Simulation summary

compound	symmetry	system	method	electronic density of states near the Fermi level (within about 0.2 eV) [states/eV per atom]
eta-Cu₂In	P6₃/mmc	constrained to the Ni₂In lattice	PW91	0.179
Si3 Sn5	P3m1	-	RPBE	0.144